DFT results

r2SCAN+rVV10//rev-vdW-DF2 run on dissociation of adsorbed (CH3)3CN into CH3C(CH3)CH3* and N* on Si-terminated t-WSi2(112) (tetragonal) (remark: the same calculation in rev-vdW-DF2 missed its lab check; the saddle is mainly another motion than the bond's breaking) finished: E_TS − E_IS, with the adsorbed reactant as initial state = 1.48 eV
r2SCAN+rVV10//rev-vdW-DF2 run on bond-breaking step that turns adsorbed CH3CCCCH3 into adsorbed CH3CCCCH2 plus hydrogen adatom on Al/Rh-terminated RhAl(110) (remark: the same calculation in rev-vdW-DF2 missed its lab check) finished: E_TS − E_IS, with the adsorbed reactant as initial state = 0.72 eV
rev-vdW-DF2 run on NH3* → NH2* + H* on Mo(110) precovered with 6.2 Br/nm², supercell area of 1.12 nm² (remark: this method missed its lab check on clean surfaces' barriers) finished: E_TS − E_IS, with the adsorbed reactant as initial state = 1.01 eV, reverse E_a relative to isolated adsorbed products = 1.61 eV, change in apparent activation energy relative to the clean surface, both measured from the gas phase = 0.24 eV
RPBE//rev-vdW-DF2 run on elementary step Ta(NH)Br2(ad) → TaBr2(ad) + NH(ad) on ε-TaN(10-11) terminated by N atoms (remark: the saddle has no imaginary mode on a rigid slab) finished: E_TS − E_IS, with the adsorbed reactant as initial state = 1.03 eV
rev-vdW-DF2 run on reaction cyclo[CH(SiH2)CHCHCHCH]* → (Cp)* + SiH2* on Si-terminated TaSi2(10-12) (remark: this method missed its lab check) finished: E_TS − E_IS, with the adsorbed reactant as initial state = 1.01 eV
RPBE//rev-vdW-DF2 run on dissociation of adsorbed CH2OH into adsorbed HCHO and H on Rh(111) finished: E_TS − E_IS, with the adsorbed reactant as initial state = 0.79 eV
optB88-vdW//rev-vdW-DF2 run on reaction Ti(CH3CH(CH3)O)2(NH)* → Ti(CH3CH(CH3)OH)(CH3CH(CH3)O)N* on N/Ti-terminated TiN(100) (remark: the same calculation in rev-vdW-DF2 missed its lab check) finished: E_TS − E_IS, with the adsorbed reactant as initial state = 1.94 eV
optB88-vdW//rev-vdW-DF2 run on reaction (Cp)* → CHCHCHCHCH* on Si-terminated NbSi2(10-12) (remark: the same calculation in rev-vdW-DF2 missed its lab check) finished: E_TS − E_IS, with the adsorbed reactant as initial state = 1.32 eV
rev-vdW-DF2 run on surface reaction Mo(CO)3(ads) → Mo(CO)2(ads) + CO(ads) on Mo/N-terminated β-Mo2N(001) (remark: this method missed its lab check; the saddle has no imaginary mode on a rigid slab) finished: E_TS − E_IS, with the adsorbed reactant as initial state = 0.27 eV
rev-vdW-DF2 run on loss of one H atom from adsorbed HN(CH3)2 to the surface, forming N(CH3)2* and H*, on Si-terminated NiSi2(111) (remark: this method missed its lab check) finished: E_TS − E_IS, with the adsorbed reactant as initial state = 1.04 eV, transition-state energy relative to the gas-phase reactant = -0.13 eV
RPBE//rev-vdW-DF2 run on oxygen atom transfer from adsorbed WO(N(CH3)2) to the W(110) surface leaving adsorbed W(N(CH3)2) finished: E_TS − E_IS, with the adsorbed reactant as initial state = 1.32 eV
RPBE//rev-vdW-DF2 run on dissociation of adsorbed CH3C(O)2CHC(CH2)O into adsorbed CH3C(O)2CHC(CH)O and H on Ru(10-15) finished: E_TS − E_IS, with the adsorbed reactant as initial state = 1.14 eV
rev-vdW-DF2 run on elementary step *SiF2I → *SiF2 + *I on the Si/Ti-terminated (131) facet of TiSi2 (C54 structure, a < b < c) (remark: this method missed its lab check) finished: E_TS − E_IS, with the adsorbed reactant as initial state = 0.03 eV
rev-vdW-DF2 run on the reaction SiHCl* → SiCl* + H* on Si-terminated tetragonal MoSi2(112) (remark: this method missed its lab check; the barrier may be too low, as DFT didn't follow the whole path) finished: E_TS − E_IS, with the adsorbed reactant as initial state = 0.60 eV
rev-vdW-DF2 run on fragmentation of adsorbed Al(C2H5)2(CH3O) into Al(C2H5)2 and CH3O adspecies on Al-terminated Al3Ta(110) (remark: this method missed its lab check; the top lies below the separated reactants or products) finished: E_TS − E_IS, with the adsorbed reactant as initial state = 0.43 eV, transition-state energy relative to the gas-phase reactant = -1.71 eV
rev-vdW-DF2 run on dissociation of adsorbed IrH(PF3)3 into adsorbed Ir(PF3)3 and H on Ir(111) (remark: this method missed its lab check) finished: E_TS − E_IS, with the adsorbed reactant as initial state = 0.03 eV
r2SCAN+rVV10//rev-vdW-DF2 run on the reaction CH2CCH* → CHCCH* + H* on Ni/Si-terminated NiSi(111) (remark: the same calculation in rev-vdW-DF2 missed its lab check) finished: E_TS − E_IS, with the adsorbed reactant as initial state = 1.22 eV
rev-vdW-DF2 run on breakdown of CNH already adsorbed on Al-terminated Al3Ti(110) into NH* and adsorbed C (remark: this method missed its lab check) finished: E_TS − E_IS, with the adsorbed reactant as initial state = 0.52 eV
r2SCAN+rVV10//rev-vdW-DF2 run on the reaction CHCHCCHC* → CHCCHC* + CH* on Co(0001) (remark: the same calculation in rev-vdW-DF2 missed its lab check; its magnetic state may differ from rev-vdW-DF2's) finished: E_TS − E_IS, with the adsorbed reactant as initial state = 1.35 eV
RPBE//rev-vdW-DF2 run on Al–Br bond cleavage (Al(N(CH3)2)2Br* → Al(N(CH3)2)2* + Br*) on the Al/Sc termination of Al3Sc(111) finished: E_TS − E_IS, with the adsorbed reactant as initial state = 0.18 eV, transition-state energy relative to the gas-phase reactant = -0.39 eV
optB88-vdW//rev-vdW-DF2 run on bond-breaking step that turns adsorbed CoI2 into adsorbed CoI plus iodine adatom on Al/Co-terminated CoAl(110) (remark: the same calculation in rev-vdW-DF2 missed its lab check) finished: E_TS − E_IS, with the adsorbed reactant as initial state = 0.35 eV
RPBE//rev-vdW-DF2 run on the reaction SiH3I* → SiH2I* + H* on Cu(111) (remark: the reactant is unbound in this method, so this means little) finished: E_TS − E_IS, with the adsorbed reactant as initial state = 0.03 eV
r2SCAN+rVV10//rev-vdW-DF2 run on elementary step CHNH* → CNH* + H* on the Si-terminated (011) surface of IrSi (axes b < a < c) (remark: the same calculation in rev-vdW-DF2 missed its lab check) finished: E_TS − E_IS, with the adsorbed reactant as initial state = 1.29 eV
optB88-vdW//rev-vdW-DF2 run on CoSi(100), Co/Si-terminated: C2H2* → 2 CH* (remark: the same calculation in rev-vdW-DF2 missed its lab check) finished: E_TS − E_IS, with the adsorbed reactant as initial state = 1.35 eV, transition-state energy relative to the gas-phase reactant = -0.58 eV